| formula | system | method | integrated spin density summed over all Mg sites [electrons] | integrated spin density summed over all O sites [electrons] | integrated spin density summed over all Os sites [electrons] |
|---|---|---|---|---|---|
| MgO | osmium-for-magnesium substitution (Os_Mg), q = +2, S = 1, ~D_4h symmetry | DD-PBE0 on HSE06 geometries | 0.01 | 0.47 | 1.51 |